First-principles data

Experiment gives CoSi2 (Fm-3m) a work function of 4.4 eV. According to r²SCAN, the CoSi2 (110) surface (space group Fm-3m, No. 225) (C1 fluorite lattice cleaved at a 1.88 Å interlayer gap, 16.9 Å slab relaxed with 1×1 in-plane periodicity, Co and Si in the outer layer of each face) has a WF of 4.96 eV.
According to optB88-vdW//rev-vdW-DF2, the Al3Sc (110) surface (space group Pm-3m, No. 221) (outer planes as cut: Al2/AlSc/Al2/AlSc at depths of 0.0/1.4/2.9/4.3 Å) (remark: not checked against measurements) has a WF of 4.21 eV.
In experiments on Co (fcc, Fm-3m), the work function is 5 eV. At the GGA-PBEsol level, the Co (100) surface (space group Fm-3m, No. 225) (relaxed 1×1 slab, 15.6 Å thick, cleaved across a 1.73 Å interlayer gap) shows a WF of 4.78 eV.
According to r2SCAN+rVV10, Ru(0001) with 25% of its top-layer atoms replaced by Ag (remark: the slab's magnetism may be an artefact; the added element's arrangement is assumed) has a WF of 5.05 eV.